First-principles data

formula, space group, theory, remark, result
CrVO4-type indium(III) phosphate, -, PBE, -, total magnetic moment per atom 0.00 Bohr magnetons per atom
LiAu2Sn, P63/mmc, r2SCAN, -, ΔH_f -0.35 eV per atom
monoclinic barium monoferrite (BaFe2O4), "P2_1, monoclinic", r2SCAN linear response, -, energy width of the spin-wave dispersion from a linear-response (LR) calculation 176 meV; θ_CW (linear response) -1445 K; spin-wave velocity (linear response) 53.4 km/s
RbSrPa2O6, P21/m, r2SCAN, the magnetic order is undecided, largest atomic magnetic moment 0.40 μ_B; magnetization 0.07 T; Fermi-level spin polarization magnitude 100 %; energy of the lowest non-ferromagnetic order relative to the ferromagnetic state 0.0 meV per magnetic atom
HfMoO4(TeO3), P3m1, HSE06, -, calculated minimum vertical gap between the valence and conduction bands 5.04 eV; calculated electronic band gap E_g with SOC included 4.90 eV
orthorhombic SrSm2BeO5, "P222_1, orthorhombic", HSE06, 4f levels left out, calculated band gap 5.41 eV
tetragonal K2WBr6, "I4/m, tetragonal", r2SCAN+rVV10, -, largest atomic magnetic moment 1.30 μ_B; magnetization 0.00 T
cubic K2NaYF6, -, r2SCAN, -, ΔH_f -3.56 eV per atom